With DFT (r2SCAN), we obtain for the point defect N(O) in β-Ga2O3 [C2/m, monoclinic] (lowest-energy structure taken separately for each charge) (remark: not checked against measurements) a min eig(Pij), elastic dipole tensor, q = +1, EF − E_VBM = 0 (positive for expansion) of -6.8 eV, an intermediate principal component of the defect elastic dipole in charge state +1, Fermi energy at the valence-band maximum, positive for a defect that expands the host of 5.4 eV and a maximum eigenvalue of the elastic dipole tensor Pij for q = +1 and EF = E_VBM (positive = expansive) of 9.5 eV. Calculations on Co on Ti's site in alpha-Ti [P63/mmc] with DFT (r2SCAN) (remark: the same calculation in PBEsol missed its lab check) yield a lowest eigenvalue of the elastic dipole tensor (positive for lattice expansion) of -5.4 eV, a P2, elastic dipole tensor eigenvalue with P1 ≤ P2 ≤ P3 (positive for expansion) of -5.0 eV and a largest principal value of the elastic dipole tensor (positive for lattice expansion) of -5.0 eV. Calculations on the point defect Mn(Cu) in theta-Al2Cu with DFT-PBEsol (remark: not checked against measurements) yield a lowest eigenvalue of the elastic dipole tensor (positive for lattice expansion) of -2.6 eV, a P2, elastic dipole tensor eigenvalue with P1 ≤ P2 ≤ P3 (positive for expansion) of 0.3 eV and a largest principal value of the elastic dipole tensor (positive for lattice expansion) of 0.3 eV. With DD-r2SCAN, we obtain for O(i)–Si(Hf) in ordered Hf0.5Zr0.5O2 [Pc, monoclinic] (ordered alloy, ground-state structure in each charge state) (remark: not checked against measurements) a lowest eigenvalue of the elastic dipole tensor in charge state 0 (positive for lattice expansion) of -2.0 eV, a second-largest principal component of the elastic dipole tensor for charge state 0 (positive if the defect expands the lattice) of 4.8 eV and a largest eigenvalue of the defect force-dipole tensor at charge 0 (positive when the defect expands the lattice) of 14.1 eV. With DFT (r2SCAN), we obtain for the point defect Ta(i) in 4H-CSi [P6_3mc, hexagonal] (ground-state configuration along the migration path) (remark: a rival form or path lies close; the supercell may bias an open shell's anisotropy; not checked against measurements) a lowest eigenvalue of the elastic dipole tensor in charge state 0 (positive for lattice expansion) of 24.3 eV, a second-largest principal component of the elastic dipole tensor for charge state 0 (positive if the defect expands the lattice) of 27.8 eV and a largest eigenvalue of the defect force-dipole tensor at charge 0 (positive when the defect expands the lattice) of 30.0 eV. With DFT (r2SCAN), we obtain for the point defect N(O) in monoclinic HfO2 (lowest-energy structure taken separately for each charge) (remark: not checked against measurements) a min eig(Pij), elastic dipole tensor, q = -1, EF − E_VBM = 0 (positive for expansion) of 1.2 eV, an intermediate principal component of the defect elastic dipole in charge state -1, Fermi energy at the valence-band maximum, positive for a defect that expands the host of 2.1 eV and a maximum eigenvalue of the elastic dipole tensor Pij for q = -1 and EF = E_VBM (positive = expansive) of 6.3 eV. Calculations on the point defect Br(i) in cubic diamond (C) (ground-state configuration along the migration path) with hybrid DFT (HSE06) (remark: the same calculation in r2SCAN missed its lab check) yield a min eig(Pij), elastic dipole tensor, q = +1, EF − E_VBM = 0 (positive for expansion) of 45.9 eV, an intermediate principal component of the defect elastic dipole in charge state +1, Fermi energy at the valence-band maximum, positive for a defect that expands the host of 50.1 eV and a maximum eigenvalue of the elastic dipole tensor Pij for q = +1 and EF = E_VBM (positive = expansive) of 101.6 eV. With DFT (r2SCAN), we obtain for F(N)–Al(Ga) in alpha-GaN (lowest-energy structure taken separately for each charge) (remark: not checked against measurements) a lowest eigenvalue of the elastic dipole tensor in charge state 0 (positive for lattice expansion) of -4.6 eV, a second-largest principal component of the elastic dipole tensor for charge state 0 (positive if the defect expands the lattice) of 5.4 eV and a largest eigenvalue of the defect force-dipole tensor at charge 0 (positive when the defect expands the lattice) of 13.1 eV.